Calculated properties

MoRh4Zr5 (P4/mmm) was studied in PET-OMAD-S (machine-learned potential), where its heat of formation equals -0.65 eV atom⁻¹.
Within optPBE-vdW, the (100) surface of Ba2Cu4Zn5 (C2/m) (10.2 Å film) is found to have an average DOS within approximately ±0.2 eV of the Fermi level of 0.445 states/eV per atom.